{"formula": "gas-phase dissociative ionization e⁻ + InH2(NEt2) → InH2⁺ + NEt2 + 2 e⁻", "xc": "r²SCAN-D4//ωB97X-D3(BJ)", "remark": "not checked against measurements", "minimum energy thermochemically required for the reaction at 0 K [eV]": 9.21}
{"formula": "V_O in amorphous In-Ga-O (In:Ga = 3:1 at. ratio)", "case": "180-atom supercell, sample 3, EF at the CBM, referenced to ½O₂", "xc": "HISS", "remark": "a learned potential made the glass; not checked against measurements", "formation energy at the most stable site in charge state +2 [eV]": 2.68, "formation energy at the most stable site in charge state 0 [eV]": 2.61}
{"formula": "electron-impact fragmentation of AlClI gas into the cation AlI⁺ and the atomic anion Cl⁻", "xc": "B2GP-PLYP-D3(BJ)//ωB97X-D3(BJ)", "remark": "not checked against measurements", "minimum energy thermochemically required for the reaction at 0 K [eV]": 8.18}
{"formula": "clean CoSi₂(111) whose top three atomic planes are Si, Co and Si, in that order", "case": "reaction MoO2Cl2 → MoO2Cl* + Cl*, 1.10 nm² supercell", "xc": "optB88-vdW//r²SCAN+rVV10", "remark": "r2SCAN+rVV10 missed its lab check on barriers; a higher saddle may lie on the way; other bonds change too; the adsorbed molecule has a nearly broken bond", "Ea from the adsorbed state [eV]": 0.25}
{"formula": "zinc-blende GaAs", "sg": "F-43m", "case": "Be on Ga's site, with the pure elements as reservoirs", "xc": "HSE06", "remark": "not checked against measurements", "E_form (EF at midgap) [eV]": 0.35, "stable charge state q at midgap EF [e]": -1, "E_f(q = -1, EF = E_VBM) [eV]": 1.03}
{"formula": "gaseous ZnMe(nBu)", "case": "name: butyl(methyl)zinc", "xc": "ωB97M-V without VV10//ωB97X-D3(BJ)", "magnitude of the dipole moment [D]": 0.23}
{"formula": "amorphous GaZnO_x (Ga/Zn = 1/2)", "case": "metal with a share of the trapped electrons at an O vacancy holding one H (charge -1; with two electrons trapped on metals)", "xc": "r²SCAN ΔSCF", "remark": "not checked against measurements; a learned potential made the glass; some sites may ionize in a larger cell; some sites include a lasting rearrangement of the glass; most sites are probably less stable than at charge +1", "1σ spread of the Zn 2p core-level binding-energy shift over 6 sites where that atom is Zn [eV]": 0.41}
{"formula": "amorphous TiO₂ surface bearing 4.1 OH groups per nm²", "case": "reaction O-H* + Ru(EtCp)2 → O-Ru(EtCp)* + EtCpH (Ru(EtCp)2 = bis(ethylcyclopentadienyl)ruthenium) at a full inhibitor layer of trimethoxy(propyl)silane (bound by Si(nPr)(OMe)3 + H* → SiC5H13O2* + CH4O; 2.0 per nm²), less one molecule per cell,, supercell area 1.46 nm², p_gas = 10 Pa", "xc": "transition-state theory on r²SCAN+rVV10", "remark": "not checked against measurements; one patch of a glass that a learned potential made; the product can fall back, so it assumes a further step that takes 1 s; with estimated vibrations", "log10 of the net rate per site in s⁻¹ at 150 °C, ignoring competing reactions": -15.0, "log10 of the net rate per site in s⁻¹ at 250 °C, ignoring competing reactions": -12.6, "log10 of the net rate per site in s⁻¹ at 350 °C, ignoring competing reactions": -10.0}
{"formula": "Cu segregated to the coincidence interface between Ru(0001) and Ta-terminated TaN(0001) in the WC structure", "case": "1 solute per 1.01 nm², 16:13 surface unit cell match, twist angle 13.9°, TaN strain 2.2% and 2.2%", "xc": "RPBE", "remark": "the same calculation in r2SCAN missed its lab check; an idealized interface, with no sites tried inside the TaN; the conductor would break within itself first", "Rice-Wang change in work of separation per solute atom, solute on the Ru fracture surface (negative if embrittling) [eV]": -0.20}
{"formula": "Si", "case": "substitutional Pd, total magnetic moment 0 μB for q = +2 and 1 μB for q = +1", "xc": "HSE06 + one-dimensional multiphonon theory", "remark": "such values missed their lab check badly, and real capture can be far faster", "direct multiphonon-emission cross section for valence-band hole capture at 300 K, q = +1 [cm²]": 2.1e-16, "direct multiphonon-emission cross section for valence-band hole capture at 150 K, q = +1 [cm²]": 6.9e-17, "direct multiphonon-emission cross section for valence-band hole capture at 450 K, q = +1 [cm²]": 3e-16, "direct multiphonon hole capture coefficient at 300 K for the defect in charge state +1 [cm³/s]": 3.2e-09, "local Arrhenius activation energy of the cross-section for capturing a hole at charge +1, near 300 K [eV]": 0.03}
{"formula": "amorphous In2O3", "case": "O atom (bonded to 4 In; 3.58 Å from the defect) at interstitial H (charge -1; as a hydroxyl; nearest metals In at 2.4 Å, In at 2.5 Å, In at 2.6 Å, In at 2.8 Å and In at 3.1 Å)", "xc": "r2SCAN", "remark": "not checked against measurements; a learned potential made the glass; the structure isn't a minimum in HSE06; metals trap two of the electrons, and in HSE06 such forms are almost never as stable as charge +1; includes a lasting rearrangement of the glass; without the cell's charged background, about 0.2 eV higher per unit of positive charge; with the core hole its sign may differ", "ΔEB(O 1s, initial state) with respect to the pristine-film O average [eV]": 0.51, "O 1s binding energy shift in the initial-state approximation, relative to the same atom without the defect [eV]": 0.30}
{"formula": "β-Si3N4", "sg": "P63/m", "case": "vacancy of N next to a vacancy of Si, charge +1, spin 1, on the N site with 3 Si at a mean 1.73 Å, about C1 symmetry, nucleus: N with 2 Si at 1.71 to 1.72 Å, 3.02 Å from the atom with the most spin", "xc": "HSE06", "isotropic ¹⁴N hfcc [MHz]": 17.8, "axial part b of the ¹⁴N hyperfine interaction (A∥ = a_iso + 2b) [MHz]": 18.4, "¹⁴N nuclear quadrupole coupling constant [MHz]": 4.55, "nuclear quadrupole coupling asymmetry η": 0.55, "Voronoi spin population of the atom [electrons]": 0.780, "PAW-sphere s spin population of the atom [electrons]": 0.022}
{"formula": "bare RuAl(110)", "case": "surface Ru atom (bonded to 6 Al and 4 Ru, and to O of the adsorbate; 0.1 Å above the adsorbate-free surface's top heavy atom) beside intact adsorbed SOCl2, coverage 1.00 per nm²", "xc": "RPBE ΔSCF on r²SCAN+rVV10 geometries", "remark": "its lab check passed, but had no case like this; partly dissociated, with a bond stretched by over 18%; its calibration, in a metal, may not carry over; at best metastable, as a reacted form is lower", "Ru 3d5/2 BE (vs. EF, one-point calibration to experiment) [eV]": 278.91}
{"formula": "aqueous cleavage of the Si-Br bond of Si(SiH3)3-Br (a cluster model of silicon after a halogen's etch) by water (helped by F⁻)", "case": "explicit solvation by 3 further H2O, 1 mol dm⁻³ etchant, direct mechanism involving no adduct, as an alternative to the lowest route found", "xc": "PBE0-D3(BJ)/SMD//B3LYP-D4", "remark": "this method missed its lab check; rough, as a constrained structure stands in for a saddle", "free energy of activation ΔG_act (25 °C, max. rise from reactants or any prior minimum) [kJ mol⁻¹]": 34.4}
{"formula": "hydroxyl-terminated MgO(111) slab with 13.1 bridging OH per nm², modified by substituting Cl for 13.1 OH per nm²", "case": "reaction OH(surface) + HCl(g) → Cl(surface) + H2O(g), 0.92 nm² surface cell", "xc": "RPBE//r²SCAN+rVV10", "remark": "not checked against measurements; a rebuilt layer, which a real surface needn't reach", "mean reaction energy between zero coverage and this coverage [eV]": 0.14, "mean reaction energy between 9.8 nm⁻² and this coverage [eV]": -0.07}
{"formula": "AlN:Sc (16.7 cat%), layered hexagonal structure with the layers fixed flat", "case": "epitaxially strained to the (0001) plane of the wurtzite phase at -2% biaxial strain, single Al₄₀Sc₈N₄₈ SQS", "xc": "HSE06 on r²SCAN+rVV10 geometries", "remark": "this method missed its lab check", "calculated band gap Eg (counting any defect levels) [eV]": 3.3}
{"formula": "ZnInGaO₄", "sg": "R3m", "case": "Mg replacing In, modeled as ordered, 1 x 10^20 defects per cm^3 of charge +1, ignoring phonon scattering by free carriers, mean over all directions", "xc": "HSE06 (partly with r²SCAN force constants) + T-matrix and Boltzmann transport", "remark": "the same calculation in r2SCAN missed its lab check on dopants that give free carriers; the defect's scattering is probably a little low; the real, disordered material conducts heat much less well", "kL (T = 200 K) [W/mK]": 29.8, "kL (T = 400 K) [W/mK]": 14.3, "kL (T = 600 K) [W/mK]": 9.57}
{"formula": "amorphous InZnO_x (In/Zn = 1/3)", "case": "Zn atom (bonded to 3 O and 2 H; to 4 O without the defect; 1.70 Å from the defect) at an O vacancy holding two H (charge 0; as two H on metals; the missing O was bonded to 1 In and 3 Zn; nearest metals Zn at 1.9 Å, Zn at 2.1 Å, Zn at 2.2 Å, In at 2.3 Å and Zn at 3.0 Å)", "xc": "LAK on r²SCAN geometries", "remark": "such values missed their lab check; a learned potential made the glass", "⁶⁷Zn quadrupole coupling constant (C_Q) [MHz]": -18.6}
{"formula": "In-Ga-Zn oxide (amorphous, 10:1:1 metal atomic ratio)", "case": "In atom (bonded to 5 O; 3.19 Å from the defect) at interstitial H (charge +1; as a hydroxyl; nearest metals Zn at 2.2 Å, In at 2.6 Å, In at 2.7 Å, In at 2.8 Å and In at 2.9 Å)", "xc": "HSE06 on r²SCAN geometries", "remark": "such values missed their lab check, which had only other elements; a learned potential made the glass", "¹¹⁵In C_Q [MHz]": -343}
{"formula": "short-circuited Zr(0001)/ZrO₂(001)/Zr(0001) capacitor with a polar Pca2_1 film", "case": "8 cation layers thick, hcp Zr strained to match the film, abrupt interfaces, single domain, polarization relative to cubic fluorite", "xc": "TASK on r²SCAN+rVV10 geometries", "remark": "the same calculation in HSE06 missed its lab check; the electrode is strained by up to 6.2%; an electrode reconstructed", "conduction-band offset from the electrode Fermi level (P away from the interface) [eV]": 0.78, "conduction-band offset from the electrode Fermi level (P toward the interface) [eV]": 0.92, "p-type Schottky barrier with polarisation pointing away from the interface [eV]": 4.30, "hole Schottky barrier height with polarization pointing toward the interface [eV]": 4.16}
{"formula": "five-coordinate site of ScF₃(100)", "case": "reaction ScI2* + F* + SiI4(g) → ScI3* + SiFI3(g) at a top Sc atom (originally bonded to 5 F), 1.62 nm² surface cell", "xc": "HSE06-D3(BJ)//r²SCAN+rVV10", "remark": "not checked against measurements; a state may be metastable", "energy of reaction for ligand uptake [eV]": 0.72}
{"formula": "adlayer of hfac on Cu(111)", "case": "1.41 nm² cell, hfac: hexafluoroacetylacetonate", "xc": "RPBE//rev-vdW-DF2", "remark": "not checked against measurements; a forced packing, past saturation", "ΔEf per adsorbate at θ = 4.3 nm⁻² (ref. H₂O(g), CH₄(g), HF(g), H₂(g)) [eV]": 13.64}
{"formula": "a free-standing (11-20) film of 6 cation layers cut from α (corundum, R-3c) Al2O3", "case": "indexed on a 4.8 × 4.8 × 13.0 Å cell, with 4 H2O taken up on each face per 36 Å² cell", "xc": "r²SCAN+rVV10", "remark": "not checked against measurements; some molecules are loosely bound and turn easily; sensitive to the arrangement of H", "average metal–oxygen bond distance for O bonded to 3 cations on the side with the lower vacuum level [Å]": 1.84, "mean Bader charge on O atoms coordinated by 3 cations on the lower-vacuum-level face [e]": -1.65, "average metal–oxygen bond distance for O bonded to 4 cations on the side with the lower vacuum level [Å]": 1.91, "mean Bader charge on O atoms coordinated by 4 cations on the lower-vacuum-level face [e]": -1.68, "average cation–OH bond length for OH coordinated to 1 cation on the lower-vacuum-level face [Å]": 1.86, "average partial charge (Bader) on OH attached to 1 cation on the face where the vacuum level is lower [e]": -0.77}
{"formula": "free-standing HfO₂ slab (parent phase: monoclinic P21/c, orientation: (110), cation layers: 8)", "case": "substitutional NH on O sites, 1 per side per 38 Å² cell", "xc": "PBEsol on r²SCAN+rVV10 geometries", "remark": "not checked against measurements; sensitive to the arrangement of H", "absolute vacuum-level difference between the two surfaces [eV]": 0.00}